DFT results

We ran HLE16 on zinc-blende mercury sulfide (ε_[110] = +3.6%, uniaxial) and found that its median optical transition energy E_med is 3.747 eV.

We ran LDA on Pb2GeO4 in I4/mmm and found that its median optical transition energy E_med is 5.542 eV.

We ran r2SCAN+rVV10 on ZnSnSi2O6 in R3 and found that its median optical transition energy E_med is 8.778 eV.

We ran r²SCAN on CuNbS3 in R-3 and found that its median optical transition energy E_med is 1.455 eV.

When SnGeO3 in P-31m is calculated with r2SCAN+rVV10, the median optical transition energy E_med is 6.448 eV.

We ran MS-B86bl on molybdenum trioxide-II in P21/m (-1.5% biaxial strain in (001), no Poisson relaxation) and found that its median optical transition energy E_med is 5.633 eV.

We ran PBEsol on lithium aluminum selenide (LiAlSe2) in Cm and found that its median optical transition energy E_med is 5.663 eV and its ΔE relative to the I-42d configuration is 124.0 meV atom⁻¹.

We ran PBEsol on calcium stannate (CaSnO3) in P4/mbm and found that its median optical transition energy E_med is 8.004 eV.

When Zr2Pd2InP in I-42d (+2.25% biaxial strain in the (100) plane, other dimensions held) is calculated with r²SCAN, the median optical transition energy E_med is 2.541 eV, the E(ε) − E(0) is 17.25 meV atom⁻¹ and the average in-plane normal stress (+ tensile, − compressive) is 5.887 GPa.

When HgTe in P3221 (-1.2% uniaxial strain along [0001]) is calculated with r²SCAN, the median optical transition energy E_med is 2.972 eV, the E(ε) − E(0) is 0.459 meV atom⁻¹ and the uniaxial tensile stress (negative in compression) is -0.359 GPa.

We ran HSE06 on Lu4Si3GeO14 in R-3m (remark: doubtful: two programs disagree under PBEsol) and found that its median optical transition energy E_med is 13.18 eV.

When AlGa3Se3S in P3m1 (at 3 gigapascals) is calculated with rev-vdW-DF2, the median optical transition energy E_med is 4.726 eV.

When In5GaP3Sb3 in Pmm2 is calculated with LAK, the median optical transition energy E_med is 4.026 eV.

When α-PbO2-type tin dioxide in Pbcn is calculated with PBEsol, the median optical transition energy E_med is 8.175 eV.

We ran mTASK on MoSe2 in P-6m2 and found that its median optical transition energy E_med is 4.390 eV.

When Cu2LiNa2FrP2 in C2/m (at 1 gigapascals) is calculated with PBEsol, the median optical transition energy E_med is 2.763 eV.

We ran PBEsol on Zn3Pb5Se4Te4 in Cm (on the lattice of Zn3Hg5Se4Te4) and found that its median optical transition energy E_med is 2.185 eV.

We ran r2SCAN0 on AlInCu2Se4 in Fmm2 and found that its median optical transition energy E_med is 6.771 eV.

When HgBe4S5 in I-4 is calculated with r²SCAN, the median optical transition energy E_med is 7.331 eV.

When Al4InAs4Sb in I-4m2 (at 8 gigapascals) is calculated with EV93, the median optical transition energy E_med is 4.593 eV.

We ran r²SCAN on SrHfSe3 in Amm2 and found that its median optical transition energy E_med is 3.599 eV.

When Cd3PbS4 in Pm is calculated with mBJ, the median optical transition energy E_med is 6.245 eV.

We ran PBEsol on Cu2YbBaSe2F2 in P4mm (in the BaEuCu2Se2F2 lattice) and found that its median optical transition energy E_med is 4.882 eV.

When chalcopyrite zinc tin phosphide ((001) biaxial strain, ε = -2%) is calculated with PBEsol, the median optical transition energy E_med is 3.827 eV, the E(ε) − E(0) is 6.492 meV atom⁻¹ and the average in-plane normal stress (+ tensile, − compressive) is -2.331 GPa.